Calculations on a Co4PtNi8(100) slab (space group C2/m) (7.8 Å film) with r2SCAN yield a surface energy σ of 2.5 J m-2. With HSE06, we obtain for an Au5Cu4Ge(101) slab (space group P4/mmm) (9.2 Å film) (remark: doubtful: it includes the strain energy of another functional's geometry) a surface energy σ of 1.0 J m-2. With vdW-DF2, we obtain for a V7Co6(10-11) slab (space group R-3m) (11.9 Å film) (remark: doubtful: it includes the strain energy of another functional's geometry) a surface energy σ of 2.5 J m-2. Calculations on a V4Ru4Ni5(100) slab (space group I4/m) (4.6 Å film) with LDA (remark: doubtful: it includes the strain energy of another functional's geometry) yield a surface energy σ of 3.5 J m-2.